{"compound": "gas-phase ligand substitution of the iridium acetylacetonate complex Ir(acac)(CO)2 with SiCl4 yielding IrCl(CO)2 and SiCl3OC(CH3)(CHC(CH3)(O))", "system": "acac: acetylacetonate", "method": "PBE0-D3(BJ)//ωB97X-D3(BJ)", "remark": "not checked against measurements", "singlet TS enthalpy at 298 K with respect to the isolated reactants (step 2 of 2) [kJ mol⁻¹]": 50.4}
{"compound": "gas-phase insertion reaction of SiF2 with RhCl(CO)2 giving Rh(SiClF2)(CO)2", "method": "CCSD(T)//ωB97X-D3(BJ)", "remark": "the same calculation in ωB97M-V missed its lab check on activation energies; its basis overbinds saddles with such heavy atoms, so the barrier is probably too low", "singlet TS enthalpy at 298 K with respect to the isolated reactants (step 2 of 2) [kJ mol⁻¹]": -179.9}
{"compound": "gas-phase reaction between MoO2F2 and HCHO yielding the addition product Mo(HCOO)(OH)F2", "method": "PW6B95-D3(BJ)//ωB97X-D3(BJ)", "remark": "not checked against measurements", "singlet TS enthalpy at 298 K with respect to the isolated reactants (step 2 of 2) [kJ mol⁻¹]": 170.8}
{"compound": "gas-phase reaction RuCp2 + SiF(OSiH3)3 → RuCpF + Si(OSiH3)3(cyclo[CHCHCHCHCH])", "system": "second reactant: a molecular model of a fluoride; surface modeled: silica", "method": "PW6B95-D3(BJ)//ωB97X-D3(BJ)", "remark": "not checked against measurements", "singlet TS enthalpy at 298 K with respect to the isolated reactants (step 2 of 2) [kJ mol⁻¹]": 232.4}
{"compound": "bimolecular gas-phase exchange WF6 + AlCl3 → WClF5 + AlCl2F", "method": "ωB97M-V//ωB97X-D3(BJ)", "remark": "not checked against measurements; a lower saddle may exist", "singlet TS enthalpy at 298 K with respect to the isolated reactants (step 1 of 2) [kJ mol⁻¹]": 7.9}
{"compound": "vapor-phase reaction of allyl(cyclopentadienyl)nickel with AlH3 yielding cyclopentadienylnickel hydride and AlH2(CH2CHCH2)", "method": "ωB97M-V//ωB97X-D3(BJ)", "remark": "not checked against measurements; part of the path wasn't followed, so the barrier may be higher", "TS enthalpy at 298 K vs. separated reactants (triplet path, step 1 of 2) [kJ mol⁻¹]": -53.8}
{"compound": "bimolecular gas-phase exchange SiBr4 + AlH(CH3)2 → SiHBr3 + Al(CH3)2Br", "method": "PBE0-D3(BJ)//ωB97X-D3(BJ)", "remark": "not checked against measurements", "singlet TS enthalpy at 298 K with respect to the isolated reactants (step 2 of 2) [kJ mol⁻¹]": -25.2}
{"compound": "gas-phase oxidative insertion of Rh(acac) into H2 to give RhH2(acac)", "system": "acac: acetylacetonate", "method": "PW6B95-D3(BJ)//ωB97X-D3(BJ)", "remark": "the same calculation in ωB97M-V missed its lab check on activation energies; a ground state's spin is unsure; a lower saddle may exist", "singlet TS enthalpy at 298 K with respect to the isolated reactants (step 2 of 2) [kJ mol⁻¹]": -54.7}
{"compound": "bimolecular gas-phase exchange CrO2Cl2 + BH3 → CrH(O)2Cl + BH2Cl", "method": "CCSD(T)//ωB97X-D3(BJ)", "remark": "not checked against measurements; its basis overbinds saddles with such heavy atoms, so the barrier is probably too low", "singlet TS enthalpy at 298 K with respect to the isolated reactants (step 2 of 2) [kJ mol⁻¹]": -40.1}
{"compound": "gas-phase reaction of Co(CH2CHCH2)(CO)2 with H2 giving the oxidative-addition product CoH2(CH2CHCH2)(CO)2", "method": "PBE0-D3(BJ)//ωB97X-D3(BJ)", "remark": "the same calculation in ωB97M-V missed its lab check on activation energies", "singlet TS enthalpy at 298 K with respect to the isolated reactants (step 1 of 2) [kJ mol⁻¹]": 0.5}
{"compound": "gas-phase protolytic ligand exchange between PtCl2(CO)2 and CH3CH(CH3)OH forming Pt(CH3CH(CH3)O)Cl(CO)2 and HCl", "method": "r2SCAN-D4//ωB97X-D3(BJ)", "remark": "the same calculation in ωB97M-V missed its lab check on activation energies", "singlet TS enthalpy at 298 K with respect to the isolated reactants (step 2 of 2) [kJ mol⁻¹]": 73.9}
{"compound": "gas-phase reaction RuCp2 + Si(NH2)4 → Ru(NH2)Cp + Si(NH2)3(cyclo[CHCHCHCHCH])", "system": "second reactant: a molecular model of an amino group; surface modeled: silicon nitride", "method": "PW6B95-D3(BJ)//ωB97X-D3(BJ)", "remark": "not checked against measurements; another of the model's groups binds in the highest saddle, which may lie too low", "singlet TS enthalpy at 298 K with respect to the isolated reactants (step 1 of 2) [kJ mol⁻¹]": 240.2}
{"compound": "gas-phase ligand exchange CoCp2 + AlH3 → CoHCp + AlH2Cp", "method": "r2SCAN-D4//ωB97X-D3(BJ)", "remark": "not checked against measurements; one step's saddle wasn't found in DFT", "transition-state enthalpy at 298 K (relative to the separated reactants, doublet path, step 1 of 2) [kJ/mol]": 18.3}
{"compound": "gas-phase reaction Al(CH3CH(CH3)O)(CH3)2 + HOSiH2OSiH2OH → Al(OSiH2OSiH2OH)(CH3CH(CH3)O)(CH3) + CH4", "system": "path: direct proton transfer from the second OH; second reactant: a molecular model of a pair of neighbouring silanols; surface modeled: silica", "method": "ωB97M-V//ωB97X-D3(BJ)", "remark": "not checked against measurements", "singlet TS enthalpy at 298 K with respect to the isolated reactants (step 1 of 2) [kJ mol⁻¹]": -49.7}
{"compound": "gas-phase reaction of RhCl(PF3)2 with H2 giving the oxidative-addition product RhH2Cl(PF3)2", "method": "r2SCAN-D4//ωB97X-D3(BJ)", "remark": "the same calculation in ωB97M-V missed its lab check on activation energies", "singlet TS enthalpy at 298 K with respect to the isolated reactants (step 2 of 2) [kJ mol⁻¹]": -39.8}
{"compound": "gas-phase oxidative addition Rh(MeCp) + SiH2Cl2 → Rh(SiH2Cl)(MeCp)Cl", "method": "PBE0-D3(BJ)//ωB97X-D3(BJ)", "remark": "the same calculation in ωB97M-V missed its lab check on activation energies", "singlet TS enthalpy at 298 K with respect to the isolated reactants (step 2 of 2) [kJ mol⁻¹]": -136.1}
{"compound": "gas-phase ligand exchange WH2Cp2 + AlH3 → WH3Cp + AlH2Cp", "method": "PBE0-D3(BJ)//ωB97X-D3(BJ)", "remark": "not checked against measurements; one step's saddle wasn't found in DFT; strong spin-orbit coupling is left out", "singlet TS enthalpy at 298 K with respect to the isolated reactants (step 1 of 2) [kJ mol⁻¹]": 51.7}
{"compound": "gas-phase ligand exchange Cu(dmap)2 + BH3 → CuH(dmap) + BH2OCH(CH2N(CH3)2)(CH3)", "system": "dmap: 1-dimethylamino-2-propoxide", "method": "PW6B95-D3(BJ)//ωB97X-D3(BJ)", "remark": "not checked against measurements", "transition-state enthalpy at 298 K (relative to the separated reactants, doublet path, step 2 of 2) [kJ/mol]": -66.2}
{"compound": "gas-phase reaction of RhCl(CO) with SiH2Cl2 giving the oxidative-addition product Rh(SiH2Cl)Cl2(CO)", "method": "PBE0-D3(BJ)//ωB97X-D3(BJ)", "remark": "the same calculation in ωB97M-V missed its lab check on activation energies; a lower saddle may exist", "singlet TS enthalpy at 298 K with respect to the isolated reactants (step 2 of 2) [kJ mol⁻¹]": -67.9}
{"compound": "the gas-phase addition WOCl4 + BCl3 → W(BCl2O)Cl5", "method": "ωB97M-V//ωB97X-D3(BJ)", "remark": "not checked against measurements", "singlet TS enthalpy at 298 K with respect to the isolated reactants (step 1 of 2) [kJ mol⁻¹]": 48.8}
{"compound": "gas-phase silylation Ir(MeCp)(cod) + SiH4 → Ir(SiH3)(cod) + MeCpH", "system": "MeCpH: 1-methylcyclopentadiene, cod: 1,5-cyclooctadiene", "method": "PBE0-D3(BJ)//ωB97X-D3(BJ)", "remark": "not checked against measurements", "singlet TS enthalpy at 298 K with respect to the isolated reactants (step 2 of 2) [kJ mol⁻¹]": 100.7}
{"compound": "gas-phase reaction of Ni(PF3)3 with SiH4 giving the oxidative-addition product NiH(SiH3)(PF3)3", "method": "PW6B95-D3(BJ)//ωB97X-D3(BJ)", "remark": "the same calculation in ωB97M-V missed its lab check on activation energies; part of the path wasn't followed, so the barrier may be higher", "transition-state enthalpy at 298 K (relative to the separated reactants, triplet path) [kJ/mol]": 169.2}
{"compound": "gas-phase protolysis Si(CH3)3(N(CH3)2) + HI → SiI(CH3)3 + HN(CH3)2", "method": "ωB97M-V//ωB97X-D3(BJ)", "remark": "this method missed its lab check on activation energies", "singlet TS enthalpy at 298 K with respect to the isolated reactants (step 2 of 2) [kJ mol⁻¹]": 10.3}
{"compound": "gas-phase reaction HfCpCl3 + SiH3OSiOSiH3 → Hf(SiCl(OSiH3)2)CpCl2", "system": "second reactant: a molecular model of a twofold Si, which is a silylene; surface modeled: silica", "method": "r2SCAN-D4//ωB97X-D3(BJ)", "remark": "not checked against measurements; another of the model's groups binds in the highest saddle, which may lie too low", "singlet TS enthalpy at 298 K with respect to the isolated reactants (step 2 of 2) [kJ mol⁻¹]": -65.8}